Relaxed structures from a DFT study of Fe on Ge's site at the 90° Shockley partial in Ge (Fd-3m)

They can include metastable forms and reference structures, such as a clean host or a free molecule. Learned potentials proposed many of the starting structures, and made any amorphous part.

The defect in the dipole's cell (FeGe575, charge -2, net moment 2 μB), relaxed in r2SCAN:
576
Lattice="19.6782 -19.7375 0.0104 21.9969 19.7375 -0.0297 0 0 16.0607" pbc="T T T"
Ge 20.499 -16.859 0.019
Ge 22.781 -16.024 0.015
Ge 15.733 -13.565 0.016
Ge 22.692 -13.566 0.01
Ge 18.05 -12.739 0.014
Ge 24.97 -12.703 0.005
Ge 11.011 -10.298 0.014
Ge 18.023 -10.27 0.01
Ge 24.942 -10.262 0.001
Ge 20.344 -9.451 0.006
Ge 20.379 -6.987 0.007
Ge 15.734 -6.157 0.002
Ge 22.704 -6.164 0.002
Ge 29.562 -6.227 0.002
Ge 8.61 -6.148 0.009
Ge 29.589 -3.798 0.014
Ge 36.269 -3.756 0.009
Ge 8.524 -3.672 -0.002
Ge 15.839 -3.688 0.001
Ge 22.816 -3.702 0.002
Ge 3.819 -2.882 0.023
Ge 18.213 -2.878 0.001
Ge 25.148 -2.878 -0.005
Ge 18.535 -0.425 0.008
Ge 38.221 -0.431 0.007
Ge 1.116 0.411 0.042
Ge 20.874 0.414 -0.009
Ge 35.869 0.368 0.024
Ge 35.511 2.84 0.023
Ge 7.674 2.914 -0.005
Ge 21.171 2.867 0.001
Ge 14.363 3.017 0.015
Ge 23.524 3.69 0.004
Ge 37.817 3.703 -0.007
Ge 16.667 3.765 0.002
Ge 30.674 6.043 0.017
Ge 16.724 6.202 0.004
Ge 23.623 6.153 -0.002
Ge 33.007 6.937 -0.005
Ge 19.03 7.008 -0.002
Ge 25.97 6.955 0.005
Ge 25.989 9.428 -0.002
Ge 19.044 9.457 0.001
Ge 14.451 10.266 0.018
Ge 21.349 10.281 -0.007
Ge 28.321 10.25 0.01
Ge 21.306 12.74 -0.007
Ge 28.288 12.73 -0.005
Ge 16.692 13.539 -0.005
Ge 23.613 13.56 -0.009
Ge 23.511 16.021 -0.008
Ge 18.854 16.844 -0.004
Ge 31.868 -2.953 0.073
Ge 3.484 -0.418 0.087
Ge 7.948 0.446 0.074
Ge 30.707 3.531 0.106
Ge 14.412 12.701 0.051
Ge 13.928 0.64 0.274
Ge 32.063 -0.514 0.419
Ge 11.607 0.647 1.305
Ge 11.046 2.999 1.84
Ge 12.198 -6.084 1.943
Ge 12.234 -3.579 1.874
Ge 34.459 -0.542 1.862
Ge 24.375 0.391 1.937
Ge 8.716 7.065 1.936
Ge 17.035 -16.852 2.025
Ge 19.331 -16.019 2.026
Ge 19.231 -13.561 2.02
Ge 26.124 -13.531 1.998
Ge 14.518 -12.771 2.022
Ge 21.533 -12.737 2.015
Ge 14.516 -10.282 2.011
Ge 21.501 -10.28 2.011
Ge 28.375 -10.251 1.979
Ge 16.849 -9.452 2.02
Ge 30.687 -9.494 2
Ge 9.842 -9.442 2.025
Ge 23.803 -9.447 2.01
Ge 30.671 -7.077 2.005
Ge 16.884 -6.975 2.021
Ge 23.835 -6.997 2.009
Ge 9.844 -6.932 2.012
Ge 19.227 -6.165 2.016
Ge 26.143 -6.182 1.998
Ge 5.027 -3.694 2.035
Ge 19.338 -3.698 2.019
Ge 26.24 -3.735 1.998
Ge 21.688 -2.874 2.007
Ge 28.543 -2.935 2.03
Ge 35.136 -2.919 2.013
Ge 7.35 -2.831 2.044
Ge 14.68 -2.817 1.986
Ge 29.2 -0.558 2.014
Ge 21.995 -0.42 1.989
Ge 17.5 0.423 2.036
Ge 39.337 0.418 1.996
Ge 24.696 2.846 1.991
Ge 4.262 2.883 2.016
Ge 17.728 2.88 2.013
Ge 27.105 3.607 1.99
Ge 34.177 3.59 2
Ge 20.053 3.703 2.008
Ge 6.508 3.764 1.98
Ge 13.276 3.897 1.995
Ge 27.154 6.096 1.994
Ge 34.189 6.085 1.998
Ge 20.153 6.161 2.004
Ge 13.301 6.302 2.007
Ge 29.516 6.899 2.035
Ge 15.61 7.04 2.01
Ge 22.476 6.988 2.002
Ge 29.515 9.406 2.011
Ge 15.605 9.469 2.019
Ge 22.501 9.451 2.002
Ge 17.897 10.29 2.005
Ge 24.825 10.27 2.001
Ge 17.847 12.737 2.005
Ge 24.791 12.739 2
Ge 20.138 13.561 2
Ge 27.113 13.574 2.002
Ge 20.027 16.013 1.995
Ge 22.311 16.846 1.994
Ge 21.991 19.308 2.005
Ge 32.937 -6.227 2.077
Ge 32.887 -3.792 2.128
Ge 15.184 -0.386 2.083
Ge 4.662 0.43 2.092
Ge 31.885 2.5 2.068
Ge 7.079 -0.359 2.198
Fe 31.483 0.155 2.499
Ge 11.743 -0.359 3.61
Ge 35.727 0.371 3.848
Ge 11.129 -2.767 3.909
Ge 27.801 0.31 3.876
Ge 9.889 3.852 3.861
Ge 9.875 6.276 3.919
Ge 20.508 -16.853 4.033
Ge 22.788 -16.013 4.033
Ge 15.731 -13.581 4.023
Ge 22.69 -13.562 4.023
Ge 18.049 -12.749 4.026
Ge 24.978 -12.73 4.016
Ge 11.009 -10.308 4.029
Ge 18.025 -10.282 4.022
Ge 24.942 -10.286 4.013
Ge 20.345 -9.46 4.019
Ge 27.234 -9.463 3.996
Ge 13.336 -9.427 4.009
Ge 20.382 -6.997 4.017
Ge 27.241 -7.035 4.008
Ge 13.353 -6.924 3.986
Ge 29.55 -6.294 4.017
Ge 22.701 -6.167 4.014
Ge 8.681 -6.06 4.03
Ge 15.715 -6.129 4.026
Ge 29.576 -3.891 4.019
Ge 22.815 -3.708 4.01
Ge 36.283 -3.738 4.019
Ge 15.793 -3.648 4.033
Ge 8.667 -3.538 4.024
Ge 3.789 -2.891 4.031
Ge 18.189 -2.863 4.027
Ge 25.138 -2.885 3.999
Ge 3.463 -0.426 4.039
Ge 25.442 -0.434 3.956
Ge 38.146 -0.427 3.951
Ge 1.132 0.42 4.014
Ge 20.888 0.413 4.027
Ge 28.244 2.756 4.018
Ge 35.486 2.847 3.974
Ge 14.3 2.907 3.979
Ge 21.183 2.868 4.01
Ge 7.623 3.013 4.014
Ge 30.706 3.481 4.037
Ge 16.613 3.712 4.014
Ge 23.538 3.687 3.994
Ge 37.807 3.686 3.998
Ge 16.702 6.167 4.014
Ge 23.636 6.156 4.001
Ge 32.998 6.924 4.008
Ge 19.013 6.985 4.009
Ge 25.985 6.961 3.994
Ge 12.163 7.072 4.012
Ge 19.033 9.439 4.006
Ge 26.008 9.445 4
Ge 12.151 9.49 4.017
Ge 14.457 10.268 4.027
Ge 21.339 10.269 4.009
Ge 28.347 10.283 4.007
Ge 14.424 12.696 4.047
Ge 21.296 12.728 4.006
Ge 28.337 12.782 4.003
Ge 23.601 13.549 4.004
Ge 16.695 13.552 4.014
Ge 23.49 16.008 3.999
Ge 18.865 16.856 3.995
Ge 18.513 -0.41 4.083
Ge 14.04 0.444 4.062
Ge 30.666 6.014 4.061
Ge 31.768 -2.891 4.159
Ge 8.049 0.624 4.301
Ge 31.187 -0.505 4.752
Ge 10.36 0.637 5.343
Ge 28.921 -0.646 5.81
Ge 10.925 2.979 5.87
Ge 17.018 -16.863 6.038
Ge 19.32 -16.031 6.041
Ge 19.224 -13.57 6.036
Ge 26.125 -13.513 6.038
Ge 14.55 -12.744 6.029
Ge 21.528 -12.746 6.034
Ge 14.528 -10.265 6.014
Ge 21.493 -10.288 6.03
Ge 28.387 -10.26 5.997
Ge 23.795 -9.461 6.021
Ge 30.687 -9.461 6.034
Ge 9.838 -9.448 6.035
Ge 16.86 -9.447 6.026
Ge 16.893 -6.977 6.022
Ge 23.816 -7.014 6.023
Ge 30.683 -7.041 6.041
Ge 9.841 -6.942 6.035
Ge 19.235 -6.166 6.023
Ge 26.119 -6.207 6.014
Ge 12.19 -6.092 6.01
Ge 26.184 -3.773 6.016
Ge 5.008 -3.715 6.027
Ge 19.349 -3.704 6.021
Ge 12.22 -3.589 5.986
Ge 28.483 -3.024 6.004
Ge 21.697 -2.874 6.016
Ge 35.155 -2.904 6.03
Ge 7.311 -2.827 6.019
Ge 22.015 -0.423 6.019
Ge 34.879 -0.434 5.98
Ge 24.361 0.408 5.978
Ge 39.335 0.409 5.956
Ge 4.269 2.897 6.029
Ge 17.716 2.873 6.024
Ge 24.668 2.863 6.008
Ge 13.237 3.74 5.996
Ge 20.05 3.695 6.014
Ge 27.052 3.653 5.985
Ge 34.307 3.658 6.025
Ge 6.52 3.789 6.042
Ge 27.131 6.129 6.009
Ge 34.229 6.135 6.012
Ge 13.271 6.186 6.002
Ge 20.15 6.158 6.015
Ge 29.486 6.939 6.024
Ge 8.734 7.045 5.954
Ge 15.576 6.996 6.02
Ge 22.478 6.977 6.01
Ge 15.588 9.439 6.029
Ge 22.501 9.441 6.012
Ge 29.502 9.432 6.022
Ge 17.891 10.257 6.013
Ge 24.825 10.256 6.009
Ge 17.853 12.703 6.004
Ge 24.785 12.725 6.007
Ge 20.137 13.558 6.01
Ge 27.104 13.555 6.008
Ge 20.035 16.017 6.003
Ge 22.322 16.849 6.007
Ge 22.025 19.318 5.99
Ge 32.972 -6.237 6.071
Ge 32.928 -3.81 6.094
Ge 14.634 -2.815 6.066
Ge 6.8 -0.388 6.128
Ge 4.495 0.428 6.069
Ge 17.331 0.428 6.092
Ge 31.993 2.769 6.118
Ge 14.903 -0.348 6.201
Ge 32.598 0.359 6.498
Ge 10.226 -0.392 7.624
Ge 10.847 -2.805 7.917
Ge 27.909 0.336 7.859
Ge 9.892 3.838 7.911
Ge 20.506 -16.857 8.049
Ge 22.786 -16.021 8.046
Ge 15.734 -13.568 8.043
Ge 22.697 -13.562 8.04
Ge 18.052 -12.739 8.045
Ge 24.975 -12.696 8.037
Ge 11.006 -10.303 8.046
Ge 18.022 -10.272 8.04
Ge 24.949 -10.253 8.032
Ge 13.343 -9.457 8.024
Ge 20.343 -9.452 8.037
Ge 27.251 -9.434 8.005
Ge 13.377 -6.968 8.001
Ge 20.375 -6.989 8.037
Ge 27.271 -6.994 8.02
Ge 15.732 -6.16 8.031
Ge 22.698 -6.165 8.031
Ge 29.579 -6.193 8.043
Ge 8.608 -6.147 8.039
Ge 36.311 -3.79 8.007
Ge 8.522 -3.671 8.029
Ge 15.837 -3.689 8.031
Ge 22.805 -3.702 8.032
Ge 29.612 -3.748 8.047
Ge 18.211 -2.879 8.029
Ge 25.135 -2.88 8.019
Ge 18.538 -0.426 8.034
Ge 25.503 -0.432 7.961
Ge 38.333 -0.433 8.005
Ge 20.879 0.414 8.009
Ge 36.027 0.374 7.958
Ge 28.213 2.802 7.982
Ge 35.522 2.817 8.034
Ge 7.674 2.914 8.025
Ge 21.17 2.868 8.026
Ge 14.365 3.016 8.044
Ge 30.63 3.576 8.043
Ge 23.522 3.69 8.018
Ge 37.823 3.703 8.031
Ge 16.669 3.765 8.029
Ge 30.648 6.078 8.034
Ge 16.725 6.203 8.028
Ge 23.621 6.154 8.023
Ge 9.868 6.26 7.963
Ge 32.998 6.928 8.017
Ge 12.168 7.034 8.005
Ge 19.032 7.007 8.024
Ge 25.967 6.956 8.02
Ge 25.986 9.429 8.023
Ge 12.161 9.454 8.011
Ge 19.045 9.457 8.024
Ge 14.458 10.26 8.041
Ge 21.352 10.278 8.02
Ge 28.318 10.252 8.031
Ge 21.307 12.737 8.018
Ge 28.285 12.732 8.023
Ge 16.715 13.513 8.012
Ge 23.614 13.558 8.018
Ge 23.511 16.019 8.016
Ge 18.885 16.836 8.017
Ge 3.819 -2.882 8.05
Ge 3.49 -0.418 8.114
Ge 1.126 0.413 8.066
Ge 7.944 0.445 8.105
Ge 14.427 12.693 8.065
Ge 31.922 -2.975 8.161
Ge 13.931 0.639 8.303
Ge 32.501 -0.645 8.749
Ge 11.609 0.646 9.333
Ge 34.794 -0.631 9.804
Ge 12.233 -3.578 9.905
Ge 11.048 2.998 9.87
Ge 19.235 -13.559 10.049
Ge 26.125 -13.532 10.028
Ge 14.502 -12.8 10.049
Ge 21.537 -12.734 10.045
Ge 14.5 -10.302 10.041
Ge 21.504 -10.276 10.041
Ge 28.378 -10.254 10.009
Ge 16.839 -9.466 10.049
Ge 30.692 -9.501 10.027
Ge 23.806 -9.441 10.04
Ge 30.682 -7.083 10.032
Ge 23.834 -6.989 10.038
Ge 9.841 -6.929 10.042
Ge 19.219 -6.171 10.046
Ge 26.144 -6.172 10.028
Ge 12.196 -6.084 9.973
Ge 19.328 -3.703 10.05
Ge 26.233 -3.718 10.029
Ge 35.219 -3.025 10.043
Ge 21.677 -2.876 10.038
Ge 14.681 -2.816 10.017
Ge 28.78 -0.455 9.982
Ge 21.971 -0.42 10.024
Ge 24.339 0.402 9.975
Ge 39.374 0.419 10.029
Ge 4.263 2.882 10.047
Ge 17.731 2.882 10.043
Ge 24.668 2.855 10.024
Ge 34.171 3.521 10.031
Ge 27.065 3.635 10.018
Ge 20.057 3.703 10.039
Ge 6.509 3.763 10.011
Ge 13.278 3.894 10.025
Ge 34.157 6.045 10.023
Ge 27.135 6.118 10.026
Ge 20.153 6.163 10.035
Ge 13.304 6.299 10.036
Ge 15.614 7.034 10.037
Ge 22.478 6.986 10.033
Ge 8.717 7.063 9.965
Ge 29.506 9.423 10.04
Ge 15.612 9.462 10.044
Ge 22.5 9.45 10.033
Ge 17.904 10.282 10.035
Ge 24.825 10.267 10.032
Ge 17.86 12.726 10.034
Ge 24.789 12.738 10.032
Ge 20.148 13.554 10.03
Ge 27.11 13.574 10.033
Ge 20.042 16.005 10.024
Ge 22.322 16.843 10.025
Ge 22.017 19.307 10.038
Ge 17.047 -16.854 10.056
Ge 19.34 -16.017 10.058
Ge 9.838 -9.44 10.054
Ge 16.875 -6.985 10.051
Ge 32.97 -6.289 10.116
Ge 5.022 -3.694 10.066
Ge 28.545 -2.92 10.062
Ge 7.346 -2.831 10.075
Ge 15.189 -0.386 10.114
Ge 4.655 0.429 10.127
Ge 17.508 0.423 10.067
Ge 31.702 2.762 10.127
Ge 29.495 6.921 10.058
Ge 32.954 -3.87 10.158
Ge 7.073 -0.36 10.23
Ge 31.067 0.355 10.408
Ge 11.745 -0.358 11.638
Ge 11.128 -2.766 11.94
Ge 35.785 0.354 11.888
Ge 9.89 3.849 11.891
Ge 9.875 6.271 11.948
Ge 24.977 -12.733 12.046
Ge 24.938 -10.29 12.043
Ge 20.343 -9.462 12.048
Ge 27.23 -9.471 12.024
Ge 13.334 -9.43 12.039
Ge 20.377 -6.999 12.047
Ge 27.231 -7.045 12.034
Ge 13.351 -6.925 12.016
Ge 29.541 -6.316 12.034
Ge 22.696 -6.168 12.044
Ge 29.562 -3.912 12.045
Ge 22.803 -3.709 12.04
Ge 25.125 -2.887 12.034
Ge 25.362 -0.429 12.02
Ge 38.183 -0.435 11.98
Ge 27.681 0.366 11.988
Ge 35.488 2.825 12.017
Ge 14.301 2.907 12.01
Ge 21.182 2.869 12.047
Ge 7.623 3.01 12.045
Ge 16.615 3.712 12.046
Ge 23.536 3.688 12.042
Ge 37.809 3.683 12.022
Ge 16.703 6.167 12.047
Ge 23.633 6.157 12.039
Ge 33 6.921 12.042
Ge 19.014 6.986 12.043
Ge 25.982 6.962 12.041
Ge 12.164 7.064 12.04
Ge 19.033 9.44 12.043
Ge 26.005 9.446 12.037
Ge 12.155 9.481 12.044
Ge 21.339 10.268 12.043
Ge 28.343 10.286 12.045
Ge 21.296 12.727 12.043
Ge 28.334 12.785 12.036
Ge 23.601 13.548 12.039
Ge 23.489 16.007 12.037
Ge 18.892 16.847 12.033
Ge 20.51 -16.855 12.066
Ge 22.789 -16.016 12.064
Ge 15.727 -13.585 12.052
Ge 22.689 -13.564 12.054
Ge 18.047 -12.753 12.054
Ge 11.006 -10.307 12.057
Ge 18.022 -10.285 12.051
Ge 8.679 -6.058 12.061
Ge 15.713 -6.131 12.057
Ge 36.324 -3.774 12.078
Ge 15.791 -3.648 12.065
Ge 8.665 -3.537 12.054
Ge 3.788 -2.892 12.066
Ge 18.186 -2.863 12.06
Ge 3.456 -0.428 12.08
Ge 18.514 -0.409 12.12
Ge 1.122 0.416 12.065
Ge 14.041 0.445 12.092
Ge 20.891 0.413 12.074
Ge 28.174 2.803 12.067
Ge 30.643 6.083 12.101
Ge 14.468 10.239 12.062
Ge 14.447 12.658 12.091
Ge 16.715 13.523 12.055
Ge 31.794 -3.021 12.168
Ge 30.613 3.585 12.161
Ge 8.048 0.621 12.332
Ge 31.213 -0.67 12.661
Ge 10.36 0.636 13.373
Ge 28.942 -0.654 13.802
Ge 10.925 2.978 13.9
Ge 14.529 -10.263 14.045
Ge 28.384 -10.267 14.025
Ge 23.794 -9.463 14.05
Ge 26.119 -6.208 14.041
Ge 12.191 -6.091 14.04
Ge 26.182 -3.771 14.045
Ge 12.22 -3.588 14.015
Ge 28.486 -3.037 14.031
Ge 34.899 -0.449 14.002
Ge 39.289 0.402 14.025
Ge 13.237 3.74 14.027
Ge 34.232 6.142 14.047
Ge 13.27 6.186 14.035
Ge 20.149 6.159 14.05
Ge 8.732 7.04 13.983
Ge 22.477 6.978 14.048
Ge 22.5 9.442 14.047
Ge 24.824 10.257 14.047
Ge 24.785 12.726 14.042
Ge 20.134 13.56 14.05
Ge 27.104 13.555 14.043
Ge 22.319 16.849 14.049
Ge 21.994 19.315 14.041
Ge 17.011 -16.865 14.069
Ge 19.315 -16.035 14.069
Ge 19.221 -13.573 14.066
Ge 26.123 -13.517 14.068
Ge 14.553 -12.741 14.059
Ge 21.525 -12.748 14.063
Ge 21.491 -10.29 14.059
Ge 30.685 -9.473 14.057
Ge 9.838 -9.446 14.067
Ge 16.861 -9.447 14.056
Ge 30.676 -7.056 14.063
Ge 16.894 -6.977 14.052
Ge 23.815 -7.014 14.051
Ge 9.842 -6.941 14.063
Ge 32.972 -6.273 14.096
Ge 19.235 -6.166 14.054
Ge 32.929 -3.855 14.138
Ge 5.008 -3.716 14.061
Ge 19.348 -3.704 14.053
Ge 21.697 -2.874 14.053
Ge 35.146 -2.92 14.054
Ge 7.311 -2.827 14.051
Ge 14.634 -2.815 14.098
Ge 22.019 -0.423 14.073
Ge 4.495 0.427 14.104
Ge 17.329 0.429 14.127
Ge 24.369 0.405 14.074
Ge 31.985 2.817 14.14
Ge 4.269 2.894 14.061
Ge 17.715 2.874 14.058
Ge 24.668 2.861 14.06
Ge 27.053 3.649 14.083
Ge 20.049 3.696 14.051
Ge 34.313 3.667 14.058
Ge 6.519 3.786 14.073
Ge 27.131 6.127 14.06
Ge 29.483 6.944 14.095
Ge 15.577 6.992 14.056
Ge 15.59 9.433 14.073
Ge 29.501 9.437 14.061
Ge 17.89 10.258 14.054
Ge 17.851 12.704 14.06
Ge 20.034 16.02 14.054
Ge 6.8 -0.389 14.162
Ge 14.901 -0.347 14.233
Ge 32.613 0.403 14.286
Ge 10.228 -0.393 15.653
Ge 10.848 -2.806 15.947
Ge 9.891 3.839 15.941
Ge 27.242 -9.448 16.033
Ge 13.38 -6.965 16.03
Ge 27.257 -7.013 16.047
Ge 25.607 -0.442 16.016
Ge 28.091 0.264 16.002
Ge 28.289 2.754 16.036
Ge 9.866 6.261 15.994
Ge 12.165 7.037 16.036
Ge 12.156 9.457 16.043
Ge 13.347 -9.452 16.055
